Calculations on oxygen vacancy in amorphous InGaZnO₄ (168-atom model no. 2) with HSE06 (relaxed in HSE06) + transition-state theory with r²SCAN prefactors (remark: a learned potential made the glass; not checked against measurements) yield a log10 D_eff [cm²/s] (T = 100 °C, E_F = CBM, trapping at q = 0) of -17.9, a log10 D_eff [cm²/s] (T = 200 °C, E_F = CBM, trapping at q = 0) of -14.5, a log10 D_eff [cm²/s] (T = 300 °C, E_F = CBM, trapping at q = 0) of -12.3 and a log10 D_eff [cm²/s] (T = 400 °C, E_F = CBM, trapping at q = 0) of -10.7. Calculations on interstitial H in amorphous In-Ga-Zn oxide (In:Ga:Zn = 1:1:2) (162-atom sample no. 2) with HSE06 (relaxed in HSE06) + transition-state theory with r²SCAN prefactors (remark: a learned potential made the glass; the activation energy is too high, to judge by measurements) yield a lg(D / cm² s⁻¹) at 100 °C for q = +1 of -16.6, a lg(D / cm² s⁻¹) at 200 °C for q = +1 of -13.6, a lg(D / cm² s⁻¹) at 300 °C for q = +1 of -11.8 and a lg(D / cm² s⁻¹) at 400 °C for q = +1 of -10.4. With HSE06 (relaxed in HSE06) + transition-state theory with r²SCAN prefactors, we obtain for interstitial H in amorphous Ga-Zn oxide (Ga:Zn = 1:5) (150-atom sample no. 1) (remark: a learned potential made the glass; the activation energy is too high, to judge by measurements) a log10 D_eff [cm²/s] (T = 100 °C, E_F = CBM, trapping at q = -1) of -19.8, a log10 D_eff [cm²/s] (T = 200 °C, E_F = CBM, trapping at q = -1) of -15.7, a log10 D_eff [cm²/s] (T = 300 °C, E_F = CBM, trapping at q = -1) of -13.0 and a log10 D_eff [cm²/s] (T = 400 °C, E_F = CBM, trapping at q = -1) of -11.2. With HSE06 (relaxed in HSE06) + transition-state theory with r²SCAN prefactors, we obtain for oxygen vacancy in amorphous Ga–Zn–O (Ga:Zn = 2:1) (168-atom model no. 5) (remark: a learned potential made the glass; not checked against measurements; a lower path may be missing) a log10 D_eff [cm²/s] (T = 100 °C, E_F = CBM, trapping at q = 0) of -28.6, a log10 D_eff [cm²/s] (T = 200 °C, E_F = CBM, trapping at q = 0) of -22.9, a log10 D_eff [cm²/s] (T = 300 °C, E_F = CBM, trapping at q = 0) of -19.3 and a log10 D_eff [cm²/s] (T = 400 °C, E_F = CBM, trapping at q = 0) of -16.6. Calculations on interstitial H in amorphous In-Ga-Zn oxide (In:Ga:Zn = 1:3:6) (154-atom sample no. 4) with r²SCAN + transition-state theory (remark: a learned potential made the glass; the activation energy is too high, to judge by measurements) yield a log10 D_eff [cm²/s] (T = 100 °C, E_F = CBM, trapping at q = -1) of -14.2, a log10 D_eff [cm²/s] (T = 200 °C, E_F = CBM, trapping at q = -1) of -11.5, a log10 D_eff [cm²/s] (T = 300 °C, E_F = CBM, trapping at q = -1) of -9.8 and a log10 D_eff [cm²/s] (T = 400 °C, E_F = CBM, trapping at q = -1) of -8.6. With HSE06 (relaxed in HSE06) + transition-state theory with r²SCAN prefactors, we obtain for vacant O site in amorphous In–Ga–Zn oxide (In:Ga:Zn = 1:2:1) (mean across samples) (remark: a learned potential made the glass; not checked against measurements) a log10 D_eff [cm²/s] (T = 100 °C, E_F = CBM, trapping at q = 0) of -23.7, a log10 D_eff [cm²/s] (T = 200 °C, E_F = CBM, trapping at q = 0) of -18.9, a log10 D_eff [cm²/s] (T = 300 °C, E_F = CBM, trapping at q = 0) of -15.8 and a log10 D_eff [cm²/s] (T = 400 °C, E_F = CBM, trapping at q = 0) of -13.7.